DFT results

| compound | case | theory | remark | stable charge with the Fermi level at the VBM of Si [e] | stable charge with the Fermi level at the CBM of Si [e] |
|---|---|---|---|---|---|
| near-interface hydrogen interstitial in SiO$_{2}$/Si(001) model 2 | 7.3 Å from interface 1 into the Si, q = +1: bonded to 2 Si, q = -1: bonded to 1 Si | r2SCAN meta-GGA | one site in one model; shallow levels aren't counted; its depth differs with its charge | 1 | -1 |